With r²SCAN+rVV10, we obtain for LiMg₄Au₃Al₄O₁₂ [C2/m, monoclinic] a ΔEf of -2.56 eV/atom.